rev-vdW-DF2//r2SCAN+rVV10 predicts that the reaction [S]* + Mo(CO)6 → [S]Mo(CO)5* + CO at a full inhibitor layer of benzenethiol (bound by PhSH → C6H5* + S* + ½ H2; 2.0 per nm²) on bare Mo(110) (1.54 nm² cell) (remark: not checked against measurements) has a reaction energy (from the separated reactants to the adsorbed products) of -1.11 eV and a reaction energy (from the separated reactants to the separated products) of 0.24 eV.
HSE06-D3(BJ)//r2SCAN+rVV10 gives the reaction Ru(dmbd)(CO)3 → Ru(dmbd)(CO)2* + CO (Ru(dmbd)(CO)3 = tricarbonyl(2,3-dimethylbutadiene)ruthenium) on methylated a-SiO2 slab modeling SiOCH, bearing 2.8 Si-CH3 groups and 1.4 OH groups per nm² (1.45 nm² cell) (remark: not checked against measurements; one patch of a glass that a learned potential made; the slab may have a lower form) a reaction energy (from the separated reactants to the adsorbed products) of 0.59 eV, a reaction energy (from the separated reactants to the separated products) of 0.97 eV and a desorption energy of the gaseous product of 0.38 eV.
RPBE//rev-vdW-DF2 gives CH2CO(a) → CH2C(a) + O(a) on the Ru(0001) facet (remark: not checked against measurements) a reaction energy (each species adsorbed separately) of -0.97 eV.
r2SCAN+rVV10//rev-vdW-DF2 predicts that the reaction Ir(MeCp)(cod)* → Ir(MeCp)* + cod* on Ir(111) (cod: 1,5-cyclooctadiene) (remark: this method puts whole depositions too far uphill) has a reaction energy (each species adsorbed separately) of -2.48 eV.
rev-vdW-DF2 gives the conversion of adsorbed Ni(tmeda)Cl2 and adsorbed AlI2 to adsorbed Ni(tmeda)Cl and adsorbed AlClI2 on the Al/Ni termination of NiAl(110) (tmeda: tetramethylethylenediamine) (remark: this method puts whole depositions too far uphill; a pose with a barely broken bond is lower) a reaction energy (each species adsorbed separately) of -1.24 eV.
RPBE//r2SCAN+rVV10 predicts that the etch step (*Ge)2(*SiF)GeF → the surface without it + GeF2(g) (GeF2 leaving, with its neighbour's F) on Si0.5Ge0.5(100)(2×1) with one F per dimer atom (1.22 nm² cell) (remark: r2SCAN+rVV10 missed its lab check on desorption; for the first to leave a perfect terrace; one random arrangement of the alloy) has a reaction energy (to the separated products) of 3.05 eV and a desorption energy of the gaseous product of 0.04 eV.
HSE06-D3(BJ)//r2SCAN+rVV10 predicts that the reaction WF6 → WF5* + F* at a full inhibitor layer of acetic acid (bound by AcOH + OH* → C2H3O2* + H2O; 5.4 per nm²), less one molecule per cell, on a-Al2O3 (7.2 OH/nm²) (1.11 nm² cell) (remark: not checked against measurements; a product has no bond to the surface, and might desorb; a surface atom is drawn up, over an unknown barrier; one patch of a glass that a learned potential made; the reference layer relaxed to a lower form; the slab has a lower form) has a reaction energy (from the separated reactants to the adsorbed products) of -0.21 eV.
r2SCAN+rVV10 predicts that the reaction [C2H3O2]* + MoO2Cl2 → Cl* + [C2H3O2]MoO2Cl* at a full inhibitor layer of acetic acid (bound by AcOH → C2H3O2* + ½ H2; 6.8 per nm²), less one molecule per cell, on pristine Co(0001) (1.47 nm² cell) (remark: not checked against measurements) has a reaction energy (from the separated reactants to the adsorbed products) of -1.34 eV.